{"formula": "Sr2Cu4GaSi3", "sg": "P-4m2", "xc": "r²SCAN", "elastic constant (C11) [GPa]": 163, "elastic constant (C12) [GPa]": 23.9, "elastic constant (C13) [GPa]": 65.7, "elastic constant (C33) [GPa]": 133, "elastic constant (C44) [GPa]": 61.1, "elastic constant (C66) [GPa]": 40.5}
{"formula": "TlCrTe2", "sg": "P-3m1", "xc": "r2SCAN+rVV10", "states at the Fermi level per eV per atom of its element (Tl 6s)": 0.031, "states at the Fermi level per eV per atom of its element (Tl 6p)": 0.10, "states at the Fermi level per eV per atom of its element (Cr 3d)": 0.20, "states at the Fermi level per eV per atom of its element (Te 5s)": 0.015, "states at the Fermi level per eV per atom of its element (Te 5p)": 0.12}
{"formula": "CuHg2AlSe4", "sg": "I-4", "xc": "r2SCAN+rVV10", "bulk over shear modulus": 3.13, "longitudinal sound speed [km/s]": 3.64, "transverse sound speed [km/s]": 1.72, "mean sound speed [km/s]": 1.94, "Debye temperature [K]": 198, "minimum lattice thermal conductivity [W/(m K)]": 0.46}
{"formula": "NaCeSn2Cl8", "sg": "P-1", "xc": "r2SCAN+U", "sizes of spin moments (with spin-orbit coupling, Ce) [μB]": 0.98, "net spin moment (with spin-orbit coupling) [μB per formula unit]": 0.99}
{"formula": "CaCu3Al2", "sg": "Cmcm", "xc": "r²SCAN", "states at the Fermi level [per eV per atom]": 0.36}
{"formula": "Zr3Ru2In", "sg": "P4/mmm", "xc": "r²SCAN", "mean Bader charge (Zr) [e]": 1.35, "mean Bader charge (Ru) [e]": -1.59, "mean Bader charge (In) [e]": -0.86}
{"formula": "Ta2VSi6", "sg": "C222", "xc": "r²SCAN", "quadrupole coupling size (V) [MHz]": 2.93, "highest NQR line (V) [MHz]": 0.594}
{"formula": "Ag3AlSe3", "sg": "P21/c", "xc": "r2SCAN+rVV10 shifted to the HSE06 gap", "theoretical onset above band gap [eV]": 0.33, "onset of direct absorption at 10 per μm [eV]": 2.65, "direct absorption at 589 nm [per μm]": 1.1, "efficiency of an ideal solar cell 0.5 μm thick by direct absorption [%]": 17.3}
{"formula": "Cs2MnCr3F12", "sg": "R-3m", "xc": "r2SCAN+U", "net magnetic moment [μB/atom]": 0.28}
{"formula": "Fe5Si3", "sg": "P63/mcm", "xc": "r²SCAN", "plasma frequency [eV]": 1.61, "rms Fermi velocity [×10⁵ m/s]": 1.46, "resistivity times mean free path [×10⁻¹⁶ Ω m²]": 30.4, "lowest plasma frequency [eV]": 1.33, "highest plasma frequency [eV]": 2.07, "resistivity times mean free path along best axis [×10⁻¹⁶ Ω m²]": 20.1}
{"formula": "Ca4AgAuN", "sg": "Cmcm", "xc": "r²SCAN", "colour CIELAB (L*)": 74, "colour CIELAB (a*)": -15, "colour CIELAB (b*)": 28, "colour CIELAB (C*)": 31}
{"formula": "ZrPt6Cu5", "sg": "Cmmm", "xc": "r²SCAN", "mean Bader basin volume (Zr) [Å³]": 11.3, "mean Bader basin volume (Pt) [Å³]": 17.7, "mean Bader basin volume (Cu) [Å³]": 10.6}
{"formula": "Rb2Sc2ZrS6", "sg": "C2/m", "xc": "HSE", "theoretical least direct gap [eV]": 3.09, "theoretical band gap with spin-orbit coupling [eV]": 2.44}
{"formula": "Nb2As", "sg": "Pnma", "xc": "r²SCAN", "electrons per atom (filled shells, Nb 4d)": 4.4, "band centre from the Fermi level (filled shells, Nb 4d) [eV]": -2.80, "electrons per atom (filled shells, As 4s)": 1.4, "band centre from the Fermi level (filled shells, As 4s) [eV]": -12.77, "electrons per atom (filled shells, As 4p)": 3.5, "band centre from the Fermi level (filled shells, As 4p) [eV]": -5.08}
{"formula": "RaAc2MnS5", "sg": "I4/mcm", "xc": "HSE", "theoretical band gap [eV]": 2.64}
{"formula": "AgMo6Se4S4", "sg": "P1", "xc": "r²SCAN", "mean Bader charge (Ag) [e]": 0.47, "mean Bader charge (Mo) [e]": 0.96, "mean Bader charge (Se) [e]": -0.67, "mean Bader charge (S) [e]": -0.89}
{"formula": "CaMgGa", "sg": "Pnma", "xc": "r²SCAN", "states at the Fermi level [per eV per atom]": 0.64}
{"formula": "K2PaCl4F2", "sg": "C2/m", "xc": "r2SCAN+rVV10", "sizes of spin moments (with spin-orbit coupling, Pa) [μB]": 0.71, "net spin moment (with spin-orbit coupling) [μB per formula unit]": 0.94}
{"formula": "KAtO3", "sg": "R3m", "xc": "r²SCAN", "field gradient Vzz (K) [×10²¹ V/m²]": 0.094, "field gradient's asymmetry (K)": 0.00, "quadrupole coupling size (K) [MHz]": 0.136, "highest NQR line (K) [MHz]": 0.068, "field gradient Vzz (At) [×10²¹ V/m²]": -52.0, "field gradient's asymmetry (At)": 0.00}
{"formula": "PtZn2", "sg": "Immm", "xc": "r²SCAN", "interband ε2 (0.5 eV)": 13, "interband ε2 (0.75 eV)": 8.5, "interband ε2 (1 eV)": 8.4, "interband ε2 (1.25 eV)": 13, "interband ε2 (1.5 eV)": 16, "interband ε2 (2 eV)": 8.8}
{"formula": "RbHgScF6", "sg": "P312", "xc": "r²SCAN", "mean electron effective mass [m_e]": 0.98}
{"formula": "Ba2CdAl7", "sg": "P-4m2", "xc": "r²SCAN", "absorption of a small sphere in water (400 to 700 nm) [μm²/μm³]": 10, "absorption of a small sphere in water (700 to 1350 nm) [μm²/μm³]": 4.9}
{"formula": "AgCuCo2F8", "sg": "Cmmm", "xc": "r2SCAN+U", "net magnetic moment [μB/atom]": 0.33}
{"formula": "ZnNiF6", "sg": "R-3", "xc": "r2SCAN+U", "mean Bader basin volume (Zn) [Å³]": 8.2, "mean Bader basin volume (Ni) [Å³]": 6.1, "mean Bader basin volume (F) [Å³]": 12.4}